amorphous Ta50La31Hf19 oxide | r²SCAN+rVV10 (remark: a learned potential made the glass) | mass density: 7.64 g/cm³
amorphous In63Ge24Zn13 oxide | r²SCAN+rVV10 (remark: a learned potential made the glass) | mass density: 6.233 g/cm³ | modulus of elasticity in tension: 102.768 GPa | mean cation coordination number: 5.271 | bond length (mean): 2.068 Å | energy of formation from the elements: -1.766 eV atom⁻¹
melt-quenched amorphous antimony-tellurium (50 at.% Sb and 50 at.% Te) | r²SCAN+rVV10 (remark: a learned potential made the glass) | mass density: 5.914 g/cm³ | modulus of elasticity in tension: 20.682 GPa | ⟨CN⟩: 2.692 | bond length (mean): 2.900 Å | energy of formation from the elements: 0.029 eV atom⁻¹
melt-quenched amorphous Si-Ta-Y-O-N (cation ratio Si:Ta:Y = 82:12:6, N/(N+O) = 0.25) | a learned potential | mass density: 3.329 g/cm³ | total atom concentration: 72.023 atoms/nm³ | mean cation coordination number: 4.228
amorphous Si76Al16B8 oxide | r²SCAN+rVV10 (remark: a learned potential made the glass) | mass density: 2.225 g/cm³ | modulus of elasticity in tension: 65.194 GPa | mean cation coordination number: 3.912 | bond length (mean): 1.622 Å | energy of formation from the elements: -2.949 eV atom⁻¹
amorphous Si49Ga21Te30 | r²SCAN+rVV10 (remark: a learned potential made the glass) | mass density: 4.200 g/cm³ | modulus of elasticity in tension: 56.662 GPa | ⟨CN⟩: 3.553 | bond length (mean): 2.494 Å | energy of formation from the elements: 0.030 eV atom⁻¹
melt-quenched amorphous Si-Mg-O-N (cation ratio Si:Mg = 82:18, N/(N+O) = 0.14) | r²SCAN+rVV10 (remark: a learned potential made the glass) | mass density: 2.545 g/cm³ | modulus of elasticity in tension: 94.951 GPa | mean cation coordination number: 4.091 | bond length (mean): 1.721 Å | energy of formation from the elements: -2.654 eV atom⁻¹
melt-quenched amorphous Si-Al-O-N (cation ratio Si:Al = 53:47, N/(N+O) = 0.41) | r²SCAN+rVV10 (remark: a learned potential made the glass) | mass density: 2.883 g/cm³ | modulus of elasticity in tension: 164.722 GPa | mean cation coordination number: 4.131 | bond length (mean): 1.764 Å | energy of formation from the elements: -2.215 eV atom⁻¹
amorphous Hf73Lu27 oxide | r²SCAN+rVV10 (remark: a learned potential made the glass) | mass density: 9.27 g/cm³
melt-quenched amorphous SiYOx (Si:Y = 82:18) | r²SCAN+rVV10 (remark: a learned potential made the glass) | mass density: 2.80 g/cm³
melt-quenched amorphous Zn0.66Si0.22Ga0.12Ox | r²SCAN+rVV10 (remark: a learned potential made the glass) | mass density: 4.62 g/cm³
melt-quenched amorphous As–Sb–Te–Se (28 at.% As, 23 at.% Sb, 24 at.% Te and 25 at.% Se) | r²SCAN+rVV10 (remark: a learned potential made the glass) | mass density: 5.275 g/cm³ | modulus of elasticity in tension: 18.888 GPa | ⟨CN⟩: 2.593 | bond length (mean): 2.651 Å | energy of formation from the elements: -0.015 eV atom⁻¹